First-principles data

## m-ZrO2, complex of an oxygen vacancy and a niobium substitutional on zirconium, charge +2, spin 1/2, on the O site with 3 Zr at a mean 2.09 Å, about C1 symmetry, nucleus: O with 1 Nb at 2.12 Å and 3 Zr at 2.16 to 2.30 Å, 2.12 Å from the atom with the most spin
r2SCAN on HSE06 geometries results
remark: in a test radical the isotropic part was over 25% off the all-electron value
isotropic ¹⁷O hyperfine constant A_iso: -12.8 MHz
¹⁷O anisotropic hfi parameter (A∥ − a)/2: -4.13 MHz

## A-type La2O3, complex of an oxygen vacancy and a germanium substitutional on lanthanum, charge 0, spin 1/2, on the O site with 4 La at a mean 2.39 Å, about Cs symmetry, nucleus: O with 4 La at 2.32 to 2.57 Å, part of the defect, 3.39 Å from the atom with the most spin
r2SCAN on HSE06 geometries results
remark: this charge is never the stable one; in a test radical the isotropic part was over 25% off the all-electron value
isotropic ¹⁷O hyperfine constant A_iso: -7.13 MHz
¹⁷O anisotropic hfi parameter (A∥ − a)/2: -2.40 MHz

## o-HfO2 [Pca2_1], complex of an oxygen interstitial and a zirconium substitutional on hafnium, charge +1, spin 1/2, about C1 symmetry, nucleus: O with 2 Hf at 2.06 to 2.10 Å and 1 Zr at 2.18 Å, 3.4 Å from the atom with the most spin
DD-PBE0 on HSE06 geometries results
remark: this charge is never the stable one; the electron may be partly the host's own
isotropic ¹⁷O hyperfine constant A_iso: -4.10 MHz
¹⁷O anisotropic hfi parameter (A∥ − a)/2: -4.05 MHz
¹⁷O CQ: 1.74 MHz
net spin within the atom's Voronoi cell: 0.022 electrons

## HfZrO4 [Pc], iron substitutional on hafnium, polar orthorhombic phase, Hf and Zr in alternate (001) planes, charge +1, spin 5/2, about C1 symmetry, nucleus: O with 2 Hf at 2.02 to 2.21 Å and 1 Zr at 2.16 Å, 4.0 Å from the atom with the most spin
PBEsol on HSE06 geometries results
remark: a lower, rearranged state exists; not a gapped ground state in this method
isotropic ¹⁷O hyperfine constant A_iso: -2.12 MHz
¹⁷O anisotropic hfi parameter (A∥ − a)/2: -4.12 MHz
¹⁷O CQ: 1.84 MHz
net spin within the atom's Voronoi cell: 0.128 electrons

## α-quartz GeO2 [P3_121], hafnium substitutional on germanium, charge +1, spin 1/2, about C1 symmetry, nucleus: O with 1 Ge at 1.74 Å and 1 Hf at 1.90 Å, 3.05 Å from the atom with the most spin
HSE06 results
isotropic ¹⁷O hyperfine constant A_iso: -6.36 MHz
¹⁷O anisotropic hfi parameter (A∥ − a)/2: -9.57 MHz
¹⁷O CQ: -4.28 MHz
asymmetry parameter of the electric-field-gradient (EFG) tensor: 0.58
net spin within the atom's Voronoi cell: 0.056 electrons
net s-electron spin within the atom's projector augmented-wave sphere: 0.001 electrons

## β-Ga2O3 [C2/m], Hf on Ga's site next to Li on Ga's site, charge 0, spin 1/2, on the Ga site with 6 O at a mean 2.00 Å and the Ga site with 6 O at a mean 2.00 Å, about C1 symmetry, nucleus: O with 3 Ga at 1.84 to 1.96 Å, 2.99 Å from the atom with the most spin
r2SCAN on HSE06 geometries results
remark: in a test radical the isotropic part was over 25% off the all-electron value
isotropic ¹⁷O hyperfine constant A_iso: -8.38 MHz
¹⁷O anisotropic hfi parameter (A∥ − a)/2: -7.30 MHz

## theta-Al2O3, complex of an aluminum vacancy and a gallium substitutional on aluminum, charge -2, spin 1/2, on the Al site with 4 O at a mean 1.77 Å and the Al site with 4 O at a mean 1.77 Å, about C1 symmetry, nucleus: O with 4 Al at 1.80 to 2.04 Å, 2.6 Å from the atom with the most spin
DD-PBE0 on HSE06 geometries results
isotropic ¹⁷O hyperfine constant A_iso: -8.06 MHz
¹⁷O anisotropic hfi parameter (A∥ − a)/2: -5.39 MHz
¹⁷O CQ: -0.96 MHz
net spin within the atom's Voronoi cell: 0.027 electrons

## MgO, complex of a scandium substitutional on magnesium and a boron substitutional on magnesium, charge +1, spin 1/2, about Cs symmetry, nucleus: O with 5 Mg at 1.97 to 2.05 Å, 2.77 Å from the atom with the most spin
r2SCAN on HSE06 geometries results
remark: in a test radical the isotropic part was over 25% off the all-electron value
isotropic ¹⁷O hyperfine constant A_iso: -42.2 MHz
¹⁷O anisotropic hfi parameter (A∥ − a)/2: -4.84 MHz

## alpha-quartz SiO2 [P3_221], complex of an interstitial sodium atom and an aluminum substitutional on silicon, charge +1, spin 1/2, about C1 symmetry, nucleus: O with 2 Si at 1.61 to 1.62 Å, 4.97 Å from the atom with the most spin
PBEsol on HSE06 geometries results
remark: HSE06, which gave the structure, may spread the hole too far
isotropic ¹⁷O hyperfine constant A_iso: -4.47 MHz
¹⁷O anisotropic hfi parameter (A∥ − a)/2: -4.20 MHz
¹⁷O CQ: -4.96 MHz
net spin within the atom's Voronoi cell: 0.026 electrons

## tetragonal HfSiO4 [I4_1/amd], complex of a silicon vacancy and a phosphorus substitutional on silicon, charge 0, spin 1/2, about C1 symmetry, nucleus: O with 2 Hf at 1.94 to 1.97 Å, 2.5 Å from the atom with the most spin
PBEsol on HSE06 geometries results
isotropic ¹⁷O hyperfine constant A_iso: -20.0 MHz
¹⁷O anisotropic hfi parameter (A∥ − a)/2: -7.71 MHz
net spin within the atom's Voronoi cell: 0.049 electrons

## antiferrodistortive SrTiO3, vanadium substitutional on titanium, charge 0, spin 1/2, about C1 symmetry, nucleus: O with 1 Ti at 1.89 Å, 1 V at 1.99 Å and 2 Sr at 2.68 to 2.74 Å, 1.99 Å from the atom with the most spin, mean of 2 alike
HSE06 results
remark: some of the distortion may be the host's own
isotropic ¹⁷O hyperfine constant A_iso: 2.88 MHz
¹⁷O anisotropic hfi parameter (A∥ − a)/2: -2.94 MHz
¹⁷O CQ: -1.93 MHz
asymmetry parameter of the electric-field-gradient (EFG) tensor: 0.23
net spin within the atom's Voronoi cell: 0.016 electrons
Np↑ − Np↓ in the atom's PAW sphere: 0.003 electrons

## wurtzite ZnO [P63mc], Li on Zn's site next to S on O's site, charge 0, spin 1/2, about Cs symmetry, nucleus: O with 4 Zn at 1.95 to 1.99 Å, 3.34 Å from the atom with the most spin, mean of 2 alike
HSE06 results
remark: this charge is never the stable one
isotropic ¹⁷O hyperfine constant A_iso: -6.11 MHz
¹⁷O anisotropic hfi parameter (A∥ − a)/2: -6.54 MHz
¹⁷O CQ: -0.68 MHz
asymmetry parameter of the electric-field-gradient (EFG) tensor: 0.35
net spin within the atom's Voronoi cell: 0.037 electrons
net s-electron spin within the atom's projector augmented-wave sphere: 0.001 electrons

## rutile (TiO2), platinum substitutional on titanium, charge -1, spin 1/2, about D2h symmetry, nucleus: O with 3 Ti at 1.95 Å, 4.55 Å from the atom with the most spin, mean of 2 alike
DD-PBE0 on HSE06 geometries results
isotropic ¹⁷O hyperfine constant A_iso: -1.38 MHz
¹⁷O anisotropic hfi parameter (A∥ − a)/2: -1.17 MHz
¹⁷O CQ: 1.28 MHz
net spin within the atom's Voronoi cell: 0.007 electrons